Computed values

Formula	Space group	Theory	Result
La5RhGe2	Pbam	r2SCAN	La 5d contribution to N(EF) in states per eV per La atom 0.79; La 4f contribution to N(EF) in states per eV per La atom 0.072; Rh 4d contribution to N(EF) in states per eV per Rh atom 0.15; Ge 4s contribution to N(EF) in states per eV per Ge atom 0.006; Ge 4p contribution to N(EF) in states per eV per Ge atom 0.17
BaIrSn	P21/c	r2SCAN	Ba 5d contribution to N(EF) in states per eV per Ba atom 0.29; Ir 5d contribution to N(EF) in states per eV per Ir atom 0.51; Sn 5s contribution to N(EF) in states per eV per Sn atom 0.030; Sn 5p contribution to N(EF) in states per eV per Sn atom 0.53
LaMnCo2	R-3m	r2SCAN	La 5d contribution to N(EF) in states per eV per La atom 1.33; La 4f contribution to N(EF) in states per eV per La atom 0.10; Mn 3d contribution to N(EF) in states per eV per Mn atom 0.93; Co 3d contribution to N(EF) in states per eV per Co atom 0.85
Ca3Cu7Ge4	Imm2	r2SCAN	Ca 3d contribution to N(EF) in states per eV per Ca atom 0.26; Cu 3d contribution to N(EF) in states per eV per Cu atom 0.095; Ge 4s contribution to N(EF) in states per eV per Ge atom 0.026; Ge 4p contribution to N(EF) in states per eV per Ge atom 0.33
Cs3Sc2ThTe6	C2/m	r²SCAN+rVV10	Sc 3d contribution to N(EF) in states per eV per Sc atom 1.49; Th 6d contribution to N(EF) in states per eV per Th atom 1.23; Th 5f contribution to N(EF) in states per eV per Th atom 0.20; Te 5s contribution to N(EF) in states per eV per Te atom 0.004; Te 5p contribution to N(EF) in states per eV per Te atom 0.058
Mg5Au3	I4/mcm	r2SCAN	Au 5d contribution to N(EF) in states per eV per Au atom 0.021
Ba3Sr3AuIn2	P-62m	r2SCAN	Ba 5d contribution to N(EF) in states per eV per Ba atom 0.40; Sr 4d contribution to N(EF) in states per eV per Sr atom 0.35; Au 5d contribution to N(EF) in states per eV per Au atom 0.016; In 5s contribution to N(EF) in states per eV per In atom 0.021; In 5p contribution to N(EF) in states per eV per In atom 0.77
Ca4Ni2Ga3	C2/m	r2SCAN	Ca 3d contribution to N(EF) in states per eV per Ca atom 0.34; Ni 3d contribution to N(EF) in states per eV per Ni atom 0.41; Ga 4s contribution to N(EF) in states per eV per Ga atom 0.033; Ga 4p contribution to N(EF) in states per eV per Ga atom 0.45
Ca5Ag2Al	I4/mcm	r2SCAN	Ca 3d contribution to N(EF) in states per eV per Ca atom 0.46; Ag 4d contribution to N(EF) in states per eV per Ag atom 0.026; Al 3p contribution to N(EF) in states per eV per Al atom 0.76
La2Mg3Pt2Al	Cm	r2SCAN	La 5d contribution to N(EF) in states per eV per La atom 0.84; La 4f contribution to N(EF) in states per eV per La atom 0.090; Pt 5d contribution to N(EF) in states per eV per Pt atom 0.13; Al 3p contribution to N(EF) in states per eV per Al atom 0.51
Cu4MgGa2Al2O4(AsO4)4	P1	r²SCAN+U	Cu 3d contribution to N(EF) in states per eV per Cu atom 1.86; Ga 4s contribution to N(EF) in states per eV per Ga atom 0.002; Ga 4p contribution to N(EF) in states per eV per Ga atom 0.009; Al 3p contribution to N(EF) in states per eV per Al atom 0.011; As 4s contribution to N(EF) in states per eV per As atom 0.013; As 4p contribution to N(EF) in states per eV per As atom 0.025
NiV2Te4	C2/m	r2SCAN	Ni 3d contribution to N(EF) in states per eV per Ni atom 0.51; V 3d contribution to N(EF) in states per eV per V atom 0.44; Te 5s contribution to N(EF) in states per eV per Te atom 0.009; Te 5p contribution to N(EF) in states per eV per Te atom 0.14
Hf4GaC2Sb	P-6m2	r2SCAN	Hf 5d contribution to N(EF) in states per eV per Hf atom 0.43; Ga 4s contribution to N(EF) in states per eV per Ga atom 0.020; Ga 4p contribution to N(EF) in states per eV per Ga atom 0.17; C 2p contribution to N(EF) in states per eV per C atom 0.066; Sb 5s contribution to N(EF) in states per eV per Sb atom 0.024; Sb 5p contribution to N(EF) in states per eV per Sb atom 0.57
BiSb2	Cm	r²SCAN+rVV10	Bi 6s contribution to N(EF) in states per eV per Bi atom 0.008; Bi 6p contribution to N(EF) in states per eV per Bi atom 0.027; Sb 5s contribution to N(EF) in states per eV per Sb atom 0.008; Sb 5p contribution to N(EF) in states per eV per Sb atom 0.042
CaPd4Sn6	I-42m	r2SCAN	Ca 3d contribution to N(EF) in states per eV per Ca atom 0.34; Pd 4d contribution to N(EF) in states per eV per Pd atom 0.32; Sn 5s contribution to N(EF) in states per eV per Sn atom 0.17; Sn 5p contribution to N(EF) in states per eV per Sn atom 0.48
SrLa2Se3	Immm	r²SCAN+rVV10	Sr 4d contribution to N(EF) in states per eV per Sr atom 0.27; La 5d contribution to N(EF) in states per eV per La atom 0.87; La 4f contribution to N(EF) in states per eV per La atom 0.18; Se 4p contribution to N(EF) in states per eV per Se atom 0.056